Computed values

Task: estimate the detailed balance with unit sticking on r²SCAN+rVV10//rev-vdW-DF2 result for adsorbed CO2 on θ-CuAl2(101) with mixed Al/Cu termination (remark: the same calculation in rev-vdW-DF2 missed its lab check on binding energies).
Answer: log10 of the desorption rate constant in s⁻¹ at 200 °C 7.7, log10 of the desorption rate constant in s⁻¹ at 300 °C 9.2 and log10 of the desorption rate constant in s⁻¹ at 400 °C 10.3

Q: What does detailed balance with unit sticking on RPBE//rev-vdW-DF2 give for Al(CH3CH(CH2)CH3)I2 adsorbed on Al/Cu-terminated η2-CuAl(001) (axes b < c < a) (remark: the same calculation in rev-vdW-DF2 missed its lab check on binding energies)?
A: The log10 of the desorption rate constant in s⁻¹ at 200 °C is 6.7, the log10 of the desorption rate constant in s⁻¹ at 300 °C is 8.6 and the log10 of the desorption rate constant in s⁻¹ at 400 °C is 10.0.

Q: What does detailed balance with unit sticking on RPBE//rev-vdW-DF2 give for Al(N(CH3)2)2Cl* on Al-terminated Ni2Al3(10-11) (remark: the same calculation in rev-vdW-DF2 missed its lab check on binding energies)?
A: The log10 of the desorption rate constant in s⁻¹ at 200 °C is 0.6, the log10 of the desorption rate constant in s⁻¹ at 300 °C is 4.0 and the log10 of the desorption rate constant in s⁻¹ at 400 °C is 6.3.

Q: What does detailed balance with unit sticking on r²SCAN+rVV10//rev-vdW-DF2 give for SiH3I adsorbate on Mo5Si3(110), Si-terminated (remark: the same calculation in rev-vdW-DF2 missed its lab check on binding energies; some starts fell apart, so it may be short-lived)?
A: The log10 of the desorption rate constant in s⁻¹ at 200 °C is 0.6, the log10 of the desorption rate constant in s⁻¹ at 300 °C is 3.4 and the log10 of the desorption rate constant in s⁻¹ at 400 °C is 5.3.

Task: estimate the detailed balance with unit sticking on RPBE//rev-vdW-DF2 result for AlF3_ads on rhodium (100) (remark: the same calculation in rev-vdW-DF2 missed its lab check on binding energies).
Answer: log10 of the desorption rate constant in s⁻¹ at 200 °C 9.2, log10 of the desorption rate constant in s⁻¹ at 300 °C 10.3 and log10 of the desorption rate constant in s⁻¹ at 400 °C 11.0

Task: estimate the detailed balance with unit sticking on rev-vdW-DF2 result for Al(CH3CH(CH2)CH3)2Cp adsorbed on NiAl(100) with Al termination (remark: this method missed its lab check on binding energies; a bond is so stretched that an adsorbate may be little more than its pieces; an adsorbate's ring lies on the surface, and has nearly left its metal).
Answer: log10 of the desorption rate constant in s⁻¹ at 200 °C -11.4, log10 of the desorption rate constant in s⁻¹ at 300 °C -5.8 and log10 of the desorption rate constant in s⁻¹ at 400 °C -1.9

Q: What does detailed balance with unit sticking on optB88-vdW//rev-vdW-DF2 give for SiCl3N(C(CH3)(NCH3))(CH3) adsorbed on the mixed Co/Si-terminated CoSi2(110) surface (remark: the same calculation in rev-vdW-DF2 missed its lab check on binding energies; a lower, chelated state may have been missed)?
A: The log10 of the desorption rate constant in s⁻¹ at 200 °C is 10.6, the log10 of the desorption rate constant in s⁻¹ at 300 °C is 12.1 and the log10 of the desorption rate constant in s⁻¹ at 400 °C is 13.1.

Q: What does detailed balance with unit sticking on optB88-vdW//rev-vdW-DF2 give for Al(N(CH3)2)2(CH3) adsorbed on the aluminum-terminated (110) face of Al3Ti (remark: the same calculation in rev-vdW-DF2 missed its lab check on binding energies)?
A: The log10 of the desorption rate constant in s⁻¹ at 300 °C is -2.3 and the log10 of the desorption rate constant in s⁻¹ at 400 °C is 1.0.

Q: What does detailed balance with unit sticking on optB88-vdW//rev-vdW-DF2 give for CH3NH2 on Si/Ti-terminated Ti5Si3(0001) (remark: the same calculation in rev-vdW-DF2 missed its lab check on binding energies; the program warned about an electronic state)?
A: The log10 of the desorption rate constant in s⁻¹ at 200 °C is 2.1, the log10 of the desorption rate constant in s⁻¹ at 300 °C is 4.5 and the log10 of the desorption rate constant in s⁻¹ at 400 °C is 6.2.

Q: What does detailed balance with unit sticking on rev-vdW-DF2 give for Ru(Me-amd)2(CO)2 adsorbed on Ru/Si-terminated CsCl-type RuSi(110) (Me-amd: N,N'-dimethylacetamidinate) (remark: this method missed its lab check on binding energies)?
A: The log10 of the desorption rate constant in s⁻¹ at 400 °C is 12.9.

Q: What does detailed balance with unit sticking on optB88-vdW//rev-vdW-DF2 give for the Si-terminated HfSi(210) slab with SiH3OCH3 adsorbed (bulk axes b < c < a) (remark: the same calculation in rev-vdW-DF2 missed its lab check on binding energies)?
A: The log10 of the desorption rate constant in s⁻¹ at 200 °C is 0.7, the log10 of the desorption rate constant in s⁻¹ at 300 °C is 3.6 and the log10 of the desorption rate constant in s⁻¹ at 400 °C is 5.6.

Task: estimate the detailed balance with unit sticking on rev-vdW-DF2 result for Al(CH3)F2* on Al-terminated D0₂₃ (tI16) ZrAl3(110) (remark: this method missed its lab check on binding energies).
Answer: log10 of the desorption rate constant in s⁻¹ at 200 °C -3.0, log10 of the desorption rate constant in s⁻¹ at 300 °C 0.5 and log10 of the desorption rate constant in s⁻¹ at 400 °C 3.0

Q: What does detailed balance with unit sticking on rev-vdW-DF2 give for CH3F on Hf/N-terminated HfN(100) (remark: this method missed its lab check on binding energies)?
A: The log10 of the desorption rate constant in s⁻¹ at 200 °C is 10.5, the log10 of the desorption rate constant in s⁻¹ at 300 °C is 11.2 and the log10 of the desorption rate constant in s⁻¹ at 400 °C is 11.7.

Q: What does detailed balance with unit sticking on rev-vdW-DF2 give for Al(CH3)ClF on Al/Ru-terminated RuAl(110) (remark: this method missed its lab check on binding energies)?
A: The log10 of the desorption rate constant in s⁻¹ at 200 °C is -2.6, the log10 of the desorption rate constant in s⁻¹ at 300 °C is 0.9 and the log10 of the desorption rate constant in s⁻¹ at 400 °C is 3.3.

Q: What does detailed balance with unit sticking on rev-vdW-DF2 give for HN(CH3)2_ads on platinum (111) (remark: this method missed its lab check on binding energies)?
A: The log10 of the desorption rate constant in s⁻¹ at 200 °C is 2.1, the log10 of the desorption rate constant in s⁻¹ at 300 °C is 4.7 and the log10 of the desorption rate constant in s⁻¹ at 400 °C is 6.5.

Q: What does detailed balance with unit sticking on optB88-vdW//rev-vdW-DF2 give for MoOBr on the Mo/Si-terminated (110) surface of tetragonal MoSi2 (remark: the same calculation in rev-vdW-DF2 missed its lab check on binding energies)?
A: The log10 of the desorption rate constant in s⁻¹ at 200 °C is -38.3, the log10 of the desorption rate constant in s⁻¹ at 300 °C is -28.4 and the log10 of the desorption rate constant in s⁻¹ at 400 °C is -21.4.